DFT results

Sr2Ag2US6 in C2/m | HSE06 hybrid DFT | calculated electronic band gap: 1.6 eV